Computed values

| formula | space group | case | theory | remark | Voronoi spin population of the atom [electrons] |
|---|---|---|---|---|---|
| diamond cubic Si | Fd-3m | Sb on Si's site next to Se on Si's site, charge 0, spin 1/2, about C3v symmetry, nucleus: Si with 4 Si at 2.36 Å, 3.67 Å from the atom with the most spin, mean of 6 alike | DD-PBE0 on HSE06 geometries | probably depends on the cell's size | 0.012 |
| m-HfO2 | - | Mg-on-Hf substitution adjacent to the Cu interstitial, charge +2, spin 1/2, about C1 symmetry, nucleus: Cu with 4 O at 1.81 to 1.84 Å, 1 Mg at 2.49 Å and 1 Hf at 2.65 Å, part of the defect, 3.57 Å from the atom with the most spin | PBEsol on HSE06 geometries | - | 0.012 |